HfWO4 (space group Cmmm, #65), (010) surface plane, thickness t = 10.5 Å by r2SCAN => DOS near EF (about ±0.2 eV) 0.653 states/eV per atom